Computed values

With DFT-r2SCAN, we obtain for HoRuIrSi2 [#129] a formation energy from the elements of -1.08 eV atom⁻¹.
With DFT-r2SCAN, we obtain for 6R-CaSi2 [#166] a formation energy from the elements of -0.43 eV atom⁻¹. In experiments on it, the formation enthalpy is -151 kJ/mol.